At the r2SCAN on HSE06 geometries level, vanadium replacing Ti in anatase (TiO$_{2}$) (charge -1, spin 1, about C2v symmetry, nucleus: Ti with 6 O at 1.93 to 2.01 Å, 3.0 Å from the atom with the most spin, mean of 2 alike) (remark: not checked against measurements) shows an e²qQ/h of ⁴⁷Ti of 1.80 MHz. At the PBEsol on HSE06 geometries level, Au$_{Ti}$ in antiferrodistortive SrTiO$_{3}$ (charge -2, spin 1/2, about C1 symmetry, nucleus: Ti with 6 O at 1.81 to 2.03 Å, 3.92 Å from the atom with the most spin) (remark: not checked against measurements; this charge is never the stable one; some of the distortion may be the host's own) shows an e²qQ/h of ⁴⁷Ti of -18.4 MHz.